We ran HSE06@PBE on Se (P3_121) and found that its calculated largest gap near EF is 1.020 eV and its calculated E_LUMO − E_HOMO is 1.020 eV. As measured, it has a band gap of 1.84 eV (gray, helical chains).

When SnC3O8 (C2) is calculated with HSE06@PBE, the calculated largest gap near EF is 4.810 eV and the calculated E_LUMO − E_HOMO is 4.810 eV.

We ran HSE03 on a nanosheet of WS2 and found that its calculated largest gap near EF is 2.179 eV and its calculated E_LUMO − E_HOMO is 2.179 eV.

When B substituting for Al (site 4 of 5) in InAl5N6 (Cm) (1 in 10) is calculated with r²SCAN, the calculated largest gap near EF is 3.029 eV and the calculated E_LUMO − E_HOMO is 3.029 eV.

When a neutral Si vacancy (site 3 of 3) in Ge3Si3N8 (Pm) (28-atom cell) is calculated with HSE06 (remark: doubtful), the calculated largest gap near EF is 2.142 eV, the calculated E_LUMO − E_HOMO is 0.000 eV, the net spin magnetic moment per cell is 2 μ_B and the highest spin magnetic moment among all atomic sites is 0.689 μ_B.

We ran GGA-PBE on a neutral Sc vacancy (site 1 of 2) in Sc3In2N5 (C2/m) (30-atom cell) (remark: doubtful: the moment doesn't fit the electron count, so bands are partly filled on this k-mesh) and found that its calculated largest gap near EF is 1.952 eV and its calculated E_LUMO − E_HOMO is 0.000 eV.

We ran PW91 on ordered Mg0.5Zn0.5F2 (Cmmm) and found that its calculated largest gap near EF is 4.850 eV and its calculated E_LUMO − E_HOMO is 4.850 eV.

When Cu substituting for Zn (site 1 of 2) in CdZn2Te3 (P3m1) (1 in 8) is calculated with PBEsol+D3, the calculated largest gap near EF is 0.876 eV and the calculated E_LUMO − E_HOMO is 0.000 eV.